First-principles data

Within r2SCAN, an O atom (bonded to 3 Ga; to 2 Ga and 1 Zn without the defect; 1.52 Å from the defect) at an O vacancy holding one H (charge +1; as H on metal; the missing O was bonded to 3 Ga; nearest metals Ga at 1.6 Å, Ga at 2.1 Å, Ga at 2.7 Å, Ga at 2.8 Å and In at 3.3 Å) in non-crystalline InGaZnO4 formed by cooling at 3 kelvin per picosecond (remark: not checked against measurements; a learned potential made the glass; includes a lasting rearrangement of the glass; without the cell's charged background, about 0.2 eV higher per unit of positive charge; with the core hole its sign may differ) is found to have an O 1s BE shift (initial state only) vs. mean O BE of the defect-free film of 0.51 eV and an O 1s binding energy shift without final-state effects, relative to the same atom in the absence of the defect of 0.27 eV.